Task: estimate the transition-state theory on optB88-vdW//r²SCAN+rVV10 (no better than guessing on published processes) result for the initial uptake of Si2H6 with no inhibitor on Si0.5Ge0.5(100)-(2×1), with one H on each dimer atom versus amorphous SiO2 with 4.1 OH per nm² (precursor at 10 Pa) (remark: r2SCAN+rVV10 missed its lab check on sticking probabilities; first steps on ideal surfaces, not a film's selectivity; one patch of a glass that a learned potential made; the slab has a lower form; this approach missed its lab check on selectivity).
Answer: log10 of the uptake rate on H-terminated SiGe over that on SiO2 (400 °C) -3.1, log10 of the uptake rate on H-terminated SiGe over that on SiO2 (500 °C) -2.7 and log10 of the uptake rate on H-terminated SiGe over that on SiO2 (600 °C) -2.3